gaseous SiCl2(thf), name: dichloro(tetrahydrofuran)silicon | G0W0@ωB97X-D3(BJ)//ωB97X-D3(BJ) | electron binding energy of occupied level 7, numbered downward from the highest with degenerate levels taken together 12.9 eV | electron binding energy of occupied level 8, numbered downward from the highest with degenerate levels taken together 13.2 eV | electron binding energy of occupied level 9, numbered downward from the highest with degenerate levels taken together 13.4 eV | electron binding energy of occupied level 10, numbered downward from the highest with degenerate levels taken together 13.8 eV | electron binding energy of occupied level 11, numbered downward from the highest with degenerate levels taken together 14.1 eV | electron binding energy of occupied level 12, numbered downward from the highest with degenerate levels taken together 15.2 eV